## rhombohedral ordered Ga0.5Al0.5N in R-3m, rhombohedral, +1.5% uniaxial strain along [0001]
DFT-PBEsol results
cell volume per atom: 9.0 Å³/atom

## rhombohedral Ga5PAsSb3 in R3m, rhombohedral, on the lattice of Al5PAsSb3
DFT-HSE06 results
calculated E_gap: 0.00 eV

## triclinic AgInCl3Br in P1, triclinic
HISS+SOC results
calculated minimum vertical band gap: 4.417 eV

## orthorhombic intermetallic ReIr5 in Cmmm, orthorhombic, +3% biaxial strain in the (001) plane
PET-OMAD-S (machine-learned potential) results
frequency of the lowest Γ-point optical mode (negative values denote imaginary frequencies): 61.38 cm^-1

## NaRbK2OI2 in I4mm
r2SCAN+D3(BJ) results
cell volume per atom: 33.2 Å³/atom

## trigonal Ba2SrZrAl2O9 in P-3m1, trigonal
DFT-PBEsol results
enthalpy of formation: -2.88 eV/atom

## tetragonal intermetallic LaZn3Al in I4mm, tetragonal
DFT-PBEsol results
remark: without LO-TO splitting
highest Γ-point phonon frequency: 299 cm^-1

## Zr2Mo3Al in R-3m
DFT-PBEsol results
ρ(300 K): 22.6 micro-ohm cm

## monoclinic ordered GeS1.75Te0.25 in Pm, monoclinic
HSE06+D3(BJ) results
D(E) averaged from about 0.4 eV below to about 0.4 eV above EF: 0.118 states/eV per atom

## SnPb5SiO8 in Imm2
DFT-PBEsol results
remark: doubtful: two programs disagree under PBEsol
harmonic mean of the directional hole effective masses: 1.675 m_e

## orthorhombic Cu3SbTe2S2 in Cmm2, orthorhombic
HISS results
calculated E_gap: 0.00 eV

## B2 LuZn
DFT-HSE06 results
D(E) averaged from about 0.2 eV below to about 0.2 eV above EF: 0.536 states/eV per atom
average Fermi velocity: 6.485 10⁵ m/s